Simulation summary

At the DFT-r2SCAN level, CoPtNi4 (P2/m) shows a magnetization M of 0.91 μ_B/atom.